Compound; Space group; Method; Theoretical VBM–CBM gap [eV]; experimental value
yttrium lutetium oxide (YLuO3); #155; WC; 4.2; -
W4S3Se4Te; P3m1; rev-vdW-DF2; 0.5; -
rutile GeO2; P42/mnm; HSE; 3.3; band gap 4.68 eV (rutile)
lead titanate; #160; B3LYP; 3.7; -